DFT results

LAK predicts that hexagonal Ag1 In3 Zr5 (space group P63/mcm) (r2SCAN structure) has a product ρλ of resistivity and mean free path (constant mean free path, along a) of 32.3 ×10⁻¹⁶ Ω m², a product ρλ of resistivity and mean free path (constant mean free path, along c) of 9.79 ×10⁻¹⁶ Ω m² and a product ρλ of resistivity and mean free path (constant mean free path, from the conductivity's mean over directions) of 18.3 ×10⁻¹⁶ Ω m².

harmonic transition-state theory on RPBE//rev-vdW-DF2 gives the reaction Zn(Me-amd)(C2H5)* → Zn(Me-amd)* + C2H5* on Ir(111) (Me-amd: N,N'-dimethylacetamidinate) (remark: an earlier saddle may be higher) a log10 of the forward rate constant in s⁻¹ (200 °C) of 7.2, a log10 of the forward rate constant in s⁻¹ (300 °C) of 8.1, a log10 of the forward rate constant in s⁻¹ (400 °C) of 8.8, a log10 of the backward rate constant in s⁻¹ (300 °C, per site at unit coverages) of 3.7 and a log10 of the reaction probability per collision from the gas (300 °C) of -9.1.